First-principles data

r²SCAN run on orthorhombic Ge2Si2C (space group Imm2), B dopant on a Si site (site 1 of 4), 1 in 20 finished: near-Fermi-level density of states (DOS, window half-width ≈ 0.4 eV) = 0.091 states/eV per atom
HSE06 run on tetragonal EuGa4 (space group I4/mmm) (remark: doubtful) finished: near-Fermi-level density of states (DOS, window half-width ≈ 0.4 eV) = 0.200 states/eV per atom